Computed values

Calculations on Ba4O3 (P-43m) with N12 yield a longitudinal speed of sound in a polycrystal of 3.250 km/s, a transverse speed of sound in a polycrystal of 1.508 km/s and an elastic Debye temperature of 160.9 K.

With HSE06, we obtain for the (100) surface of PbCdZn2Se4 (I-4) (12.2 Å film) (remark: doubtful: the cells may differ in a second way, such as a distortion that only some of them made, so their differences needn't come from the stated change) a calculated smallest direct gap of 1.638 eV.

With HSE06, we obtain for Co2Fe3CrY2C2 (Fmmm) (remark: doubtful: the cell isn't fully relaxed) a calculated band gap of 0.00 eV.

Calculations on the (110) surface of Mo5WNb4 (P4/mmm) (4.5 Å thick) with PBEsol yield a work function of 4.50 eV.

Calculations on the (010) surface of GaAlTe3 (Cc) (18.9 Å film) with HLE17 yield an ionization potential of 6.20 eV.

With BEEF-vdW, we obtain for the neutral copper interstitial in Au2Ba4AsP (P2/m) (32-atom supercell, elemental reference states) (remark: doubtful: it includes the strain energy of another functional's geometry) a formation energy of 0.82 eV.

With PBEsol, we obtain for a neutral Ga vacancy in Nb3GaC (Cmcm) (30-atom cell) a density of states within about 0.4 eV of the Fermi level of 0.558 states/eV per atom.

Calculations on a boron substitutional on carbon (site 5 of 6) in Mo3TiSi2C6 (P3m1) (on 1 of 24 sublattice sites) with PET-MAD-S 1.6 (machine-learned potential) yield a substitution energy of 0.56 eV.

Calculations on a neutral gallium antisite on the indium site (site 1 of 2) in Al3Ga3In2P8 (Pm) (simulation box of 32 atoms) with M11 yield a calculated widest gap near the Fermi level of 6.213 eV and a calculated gap between filled and empty levels of 6.213 eV.

Calculations on Hf5MoFe4 (P4/mmm) with PET-OMat-S (machine-learned potential) yield an elastic constant C44 of 59.70 GPa, a Poisson's ratio (Hill average) of 0.309, a longitudinal speed of sound in a polycrystal of 4.582 km/s, a transverse speed of sound in a polycrystal of 2.408 km/s and an elastic Debye temperature of 318.2 K.

With SOGGA, we obtain for a neutral copper vacancy defect (next to 4 Al and 8 Pt) in AlCu2Pt4Ru (P4/mmm) (simulation box of 32 atoms) a density of states within about 0.4 eV of the Fermi level of 0.970 states/eV per atom.

Calculations on Cu substituting for Hg in CdHgS2 (R3m) (1 in 7) with r2SCAN (remark: doubtful: the moment doesn't fit the electron count, so bands are partly filled on this k-mesh) yield a net spin moment of the cell of 0.778 μB and a largest spin moment on one atom of 0.263 μB.

Calculations on a germanium substitutional on antimony in ZrSbSe (C2/m) (on 1 of 10 sublattice sites) with PBEsol yield a substitution energy of 0.12 eV.

Calculations on the (110) surface of Al2Ru3Ti (P4/mmm) (8.5 Å thick) with GAM yield a density of states within about 0.2 eV of the Fermi level of 0.759 states/eV per atom.

With HSE06, we obtain for Ag2Pd9Pt (P4/mmm) a density of states within about 0.4 eV of the Fermi level of 0.937 states/eV per atom.

Calculations on the (001) surface of BaCu2S2 (Pnma) (20.4 Å film) with r2SCAN+D4 yield an electron affinity of 1.66 eV.

With rev-vdW-DF2+U, we obtain for the (100) surface of rutile chromium dioxide (11.0 Å thick) a density of states within about 0.2 eV of the Fermi level of 0.252 states/eV per atom, a spin polarisation near the Fermi level of 100 % and a largest spin moment on one atom of 2.511 μB.

Calculations on Pb substituting for Al in beta1-Cu3Al (Fm-3m) (1 in 8) with SG4 (remark: doubtful: it includes the strain energy of another functional's geometry) yield a substitution energy of 2.02 eV.

Calculations on a freestanding sheet of TiZr3S8 (R-3m) (3L) with MS-PBEl yield an electron affinity of 5.46 eV.

Calculations on a neutral aluminum self-interstitial in Ta2AlLaO8 (Cm) (simulation box of 24 atoms) with PBEsol yield a largest shift of a host atom of 0.810 Å.

With r2SCAN+rVV10, we obtain for Se substituting for O (site 3 of 4) in La3AlO6 (Cmc21) (1 in 24) a substitution energy of 3.96 eV.

Calculations on a neutral gold vacancy defect in Ag2Au4Ca (I4/mmm) (28-atom supercell, elemental reference states) with HSE06 (remark: doubtful: it includes the strain energy of another functional's geometry) yield a formation energy of 0.71 eV.

Calculations on a (100) slab of Ni6Sc2Si (film thickness ~8 Å, plane indexed on the ordered lattice) with HSEsol yield a density of states within about 0.2 eV of the Fermi level of 0.436 states/eV per atom.

Calculations on a freestanding sheet of Mn2MgO8 (P-3m1) (layer number N = 1) with LDA+U yield an ionization potential of 8.53 eV.